DFT results

With HSE, we obtain for SnInY (space group Cmcm) a calculated band gap of 0.00 eV.
With r²SCAN, we obtain for Pd6Ba5Ge6 (space group Im-3m) a calculated band gap of 0.00 eV.
With GW (G0W0 from r2SCAN), we obtain for YAG (YAG) (space group Ia-3d) a calculated band gap of 7.42 eV. As measured, it has a band gap of 6.6 eV (garnet).
Calculations on CeNaPo2 (space group R-3m) with r2SCAN+rVV10 yield a calculated band gap of 1.01 eV.
With HSE, we obtain for MnPb2O4 (space group P-421c) a calculated band gap of 2.47 eV.
Calculations on C32H26N2O12 (space group P-1) with HSE yield a calculated band gap of 1.64 eV.
With HSE, we obtain for elpasolite ScNaCs2F6 (space group Fm-3m) a calculated band gap of 9.44 eV.
With HSE, we obtain for SnPdLi4 (space group Cmcm) a calculated band gap of 0.00 eV.
Calculations on NbOs2Ir (space group P4/mmm) with HSE yield a calculated band gap of 0.00 eV.
With r²SCAN, we obtain for Zn2Cu3Ta (space group P4/mmm) a calculated band gap of 0.00 eV.
With HSE, we obtain for Ca2Cs3H7 (space group I4/mmm) a calculated band gap of 4.10 eV.
With HSE, we obtain for BiNi2Se2 (space group P63/mmc) a calculated band gap of 0.00 eV.
Calculations on ZnBiO3 (space group R3) with HSE yield a calculated band gap of 1.47 eV.
Calculations on Sc5Sn2As (space group I4/mcm) with r²SCAN yield a calculated band gap of 0.00 eV.
With r²SCAN, we obtain for PaLi4Se4 (space group C2/m) a calculated band gap of 0.89 eV.
Calculations on AuIrS2O8 (space group C2/m) with HSE yield a calculated band gap of 3.22 eV.
Calculations on CrPdTe3 (space group R-3) with HSE yield a calculated band gap of 0.00 eV.
With HSE, we obtain for PaCoBiO5 (space group C2/c) a calculated band gap of 2.68 eV.
With HSE, we obtain for ZnSeBr (space group P2/m) a calculated band gap of 2.53 eV.
With r²SCAN, we obtain for Al8Hf (space group I4/mmm) a calculated band gap of 0.00 eV.
Calculations on Ni4Fe5 (space group I4/mmm) with r²SCAN yield a calculated band gap of 0.00 eV.
Calculations on Ba6As2PN (space group P21/c) with HSE yield a calculated band gap of 1.24 eV.
Calculations on V2Ba2F11 (space group P32) with r2SCAN+U yield a calculated band gap of 0.48 eV.
With r²SCAN, we obtain for Mn10CuN8 (space group C2/m) a calculated band gap of 0.00 eV.